compound; symmetry; case; theory; superconducting temperature by anisotropic Eliashberg theory in r2SCAN, with any correction for spin-orbit coupling [K]
niobium; Im-3m; -; anisotropic Eliashberg theory in r2SCAN; 16.8
Ni2Sc2Zn; P4/m; spin-orbit: if heavy; anisotropic Eliashberg theory in r2SCAN; 1.4
CaIn7; Fm-3m; -; anisotropic Eliashberg theory in r2SCAN; 5.1
InRhSc2; Fm-3m; spin-orbit: if heavy; anisotropic Eliashberg theory in r2SCAN; 2.8
LaMg4Pd; Cmcm; spin-orbit: if heavy; anisotropic Eliashberg theory in r2SCAN; 0.7
GaSe2Y3; Immm; -; anisotropic Eliashberg theory in r2SCAN; 0.0
CaZrAs2; R-3m; -; anisotropic Eliashberg theory in r2SCAN; 0.0